formula & symmetry & system & theory & adsorption energy of N by RPBE [eV] \\
\hline
LuScCo2Ni2 & Imm2, #44 & (101)-oriented surface & RPBE & -1.05 \\